Formula & Case & Method & Remark & Result \\
\hline
(111) CaF$_2$ surface & ligand transfer F* + HBr → Br* + HF, which hands Br to a top Ca atom (originally bonded to 7 F), surface unit cell of 1.52 nm² & rev-vdW-DF2//r²SCAN+rVV10 & not checked against measurements & energy of the lowest-energy bound state located relative to the separated reactants -0.78 eV; ΔE from the most strongly bound state found to the isolated products 0.63 eV \\
fluorinated monoclinic HfO2(-111), with 18.3 F per nm² & ligand transfer F* + AlCl2(CH3) → Cl* + AlFCl(CH3), which hands Cl to a top Hf atom (originally bonded to 5 F and 3 O), 1.31 nm² cell & ωB97M-V//r²SCAN+rVV10 & not checked against measurements; the starting site has a lower form; the surface is metastable, as it has a lower form & energy of the lowest-energy bound state located relative to the separated reactants -1.71 eV \\
AlN(0001) with 75 % F coverage relative to top-layer Al & ligand transfer F* + BCl3 → Cl* + BFCl2, which hands Cl to a top Al atom (originally bonded to 3 N and 3 F), surface unit cell of 1.33 nm² & ωB97M-V//r²SCAN+rVV10 & not checked against measurements; the polar slab has an unscreened field & energy of the lowest-energy bound state located relative to the separated reactants -2.73 eV; ΔE from the most strongly bound state found to the isolated products 2.14 eV \\
HfF4(100) & ligand transfer F* + HBr → Br* + HF, which hands Br to a top Hf atom (originally bonded to 6 F), 1.52 nm² cell & RPBE//r²SCAN+rVV10 & not checked against measurements & energy of the lowest-energy bound state located relative to the separated reactants 0.21 eV; ΔE from the most strongly bound state found to the isolated products 0.19 eV \\
(01$\bar{1}$2) InF$_3$ surface & ligand transfer F* + SiCl2(CH3)2 → Cl* + SiFCl(CH3)2, which hands Cl to a top In atom (originally bonded to 6 F), surface unit cell of 1.17 nm² & RPBE//r²SCAN+rVV10 & not checked against measurements & energy of the lowest-energy bound state located relative to the separated reactants -0.34 eV; ΔE from the most strongly bound state found to the isolated products -0.29 eV \\
α-AlF$_3$(01$\bar{1}$2) at its fivefold-coordinated site & ligand transfer F* + SiCl2(CH3)2 → Cl* + SiFCl(CH3)2, which hands Cl to a top Al atom (originally bonded to 5 F), surface unit cell of 1.92 nm² & rev-vdW-DF2//r²SCAN+rVV10 & not checked against measurements & energy of the lowest-energy bound state located relative to the separated reactants -1.44 eV \\
fluorinated wurtzite ZnO (10$\bar{1}$0) surface with an F coverage of 11.9 nm⁻² & ligand transfer F* + Zn(C2H5)2 → C2H5* + ZnF(C2H5), which hands C2H5 to a top Zn atom (originally bonded to 4 F and 1 O), surface unit cell of 1.34 nm² & RPBE//r²SCAN+rVV10 & not checked against measurements; the surface is metastable, as it has a lower form & energy of the lowest-energy bound state located relative to the separated reactants 0.40 eV \\
ScF3(100) at its fivefold site & ligand transfer F* + Hacac → acac* + HF, which hands acac to a top Sc atom (originally bonded to 5 F), 1.62 nm² cell & ωB97M-V//r²SCAN+rVV10 & not checked against measurements & energy of the lowest-energy bound state located relative to the separated reactants -2.33 eV; ΔE from the most strongly bound state found to the isolated products 1.35 eV \\
amorphous Al$_2$O$_3$ with 7.2 F/nm² & ligand transfer F* + Zn(CH3)2 → CH3* + ZnF(CH3), which hands CH3 to a top Al atom (originally bonded to 2 O and 2 F), surface unit cell of 1.11 nm² & rev-vdW-DF2//r²SCAN+rVV10 & not checked against measurements; one patch of a glass that a learned potential made; the surface is metastable, as it has a lower form & energy of the lowest-energy bound state located relative to the separated reactants -0.90 eV; ΔE from the most strongly bound state found to the isolated products 1.56 eV \\
LaF3(0001) & ligand transfer F* + MoO2Cl2 → Cl* + MoO2FCl, which hands Cl to a top La atom (originally bonded to 9 F), 1.33 nm² cell & HSE06-D3(BJ)//r²SCAN+rVV10 & not checked against measurements & energy of the lowest-energy bound state located relative to the separated reactants -1.58 eV \\
GaF3(01-12) at its fivefold site & ligand transfer F* + BBr3 → Br* + BFBr2, which hands Br to a top Ga atom (originally bonded to 5 F), 2.01 nm² cell & r²SCAN+rVV10 & not checked against measurements & energy of the lowest-energy bound state located relative to the separated reactants -2.42 eV; ΔE from the most strongly bound state found to the isolated products 1.41 eV \\